Computed values

r²SCAN with independent particles and HSE06's gap, at 193 nm run on HfSiO₄ [I4₁/amd, #141], gap: HSE06, wavelength: 193, thickness: 500 finished: refractive index at 193 nm, if that lies below the direct gap = 2.16, birefringence at 193 nm, if that lies below the direct gap = 0.052